* Ca2Ta2O7 (calcium tantalum oxide) in C2/m, No. 12: PBEsol low-frequency dielectric constant 9.6; vs experimental value: Ca2Ta2O7 (monoclinic weberite polytype): static permittivity 22.6 (ceramic, microwave frequency, corrected for porosity)
* In2Al3N5 (indium aluminum nitride) in R3m, No. 160: r2SCAN+D4 low-frequency dielectric constant 9.7
* SrPbSe2 (strontium lead selenide) in R-3m, No. 166: PBEsol low-frequency dielectric constant 25.8
* KScSe2 (potassium scandium selenide) in R-3m, No. 166: r2SCAN low-frequency dielectric constant 13.5
* Ca3PBr3 in Pm-3m, -1.5% uniaxial strain along [001], other dimensions held: r2SCAN low-frequency dielectric constant 10.0
* Rb5HBr3F in Cm, No. 8: r2SCAN low-frequency dielectric constant 6.4
* Ba3WO6 in C2/m: PBEsol low-frequency dielectric constant 31.0
* AlGaN2 in R3m, +0.8% biaxial strain in the (0001) plane: r2SCAN low-frequency dielectric constant 9.0
* Rb2SeBr4 in I4/mmm, No. 139, biaxially strained by +2% in the (110) plane, cell otherwise fixed: r2SCAN low-frequency dielectric constant 6.8
* Ba4Te3Se in Pm-3m, on the lattice of Ba4PoTe3: PBEsol low-frequency dielectric constant 20.0
* ZnSc2SnN4 in I-4, on the lattice of ZnAl2SnN4: r2SCAN+D3(BJ) low-frequency dielectric constant 10.0
* Na3MoO3F3 in R3, No. 146, biaxial ε_∥ = -3%, (0001) plane: PBEsol low-frequency dielectric constant 6.0